When In3Al2P5 (C2/m) (-2.4% biaxial strain in the (001) plane) is calculated with PET-OMat-S (machine-learned potential), the strain energy per atom is 10.87 meV atom⁻¹ and the avg. in-plane stress (+ = tension) is -3.952 GPa. We ran PET-OMat-S (machine-learned potential) on monoclinic AuPTe (Cm) (uniaxially strained by -2.4% along [010]) (remark: doubtful: it relaxed to a cell whose proportions differ from the given one's by over 8%) and found that its strain energy per atom is 3.857 meV atom⁻¹ and its uniaxial stress (tension positive) is -2.122 GPa. We ran MACE-MPA-0+D3(BJ) (machine-learned potential) on trigonal Na2SrSe2 (P-3m1) (+2% biaxial (11-20) strain at constant perpendicular cell length) and found that its strain energy per atom is 5.294 meV atom⁻¹ and its avg. in-plane stress (+ = tension) is 1.492 GPa. When cubic BiTlF6 (Fm-3m) (uniaxially strained by +1.2% along [001]) is calculated with r²SCAN, the strain energy per atom is 1.353 meV atom⁻¹ and the uniaxial stress (tension positive) is 2.066 GPa. When trigonal Bi2S3 (P31c) (under biaxial strain of +1.6% in the (0001) plane) is calculated with PET-OMAD-S (machine-learned potential), the strain energy per atom is 2.341 meV atom⁻¹ and the avg. in-plane stress (+ = tension) is 0.890 GPa. When monoclinic MoSe2 (C2/m) (under biaxial strain of +0.75% in the (100) plane) is calculated with rVV10, the strain energy per atom is 1.104 meV atom⁻¹ and the avg. in-plane stress (+ = tension) is 1.140 GPa. We ran r2SCAN+D4 on monoclinic C22H14N2O2S (C2/c) (under biaxial strain of +1.6% in the (100) plane) and found that its strain energy per atom is 0.251 meV atom⁻¹ and its avg. in-plane stress (+ = tension) is 0.234 GPa. We ran r²SCAN on KCN5O2 (Cc) (-1.5% biaxial strain in the (001) plane, other dimensions held) and found that its strain energy per atom is 1.595 meV atom⁻¹ and its avg. in-plane stress (+ = tension) is -0.749 GPa.